formula	space group	functional	calculated electronic band gap [eV]
Sr2NiAs2	C2/m	r²SCAN	0.00
EuCoGeN	P4/nmm	HSE06	0.00
Na2MgNiF6	P21/c	HSE06	6.60
LaBiScO2	Cmcm	r²SCAN	0.00
Sr2NiZrO6	Fm-3m	HSE06	2.25
LaCuSn2	Cmcm	r²SCAN	0.00
CuTaSe3	Pnma	HSE06	0.76
Na3Cu(NO3)(P2O7)·3H2O	P21/m	HSE06	4.51
Li4AlAsO6	C2	r²SCAN	4.97
Ca8Mn3N8	C2/m	HSE06	0.00
YBiPdSe3	Cmcm	HSE06	0.06
BaBiO(AsO4)	C2/m	HSE06	4.26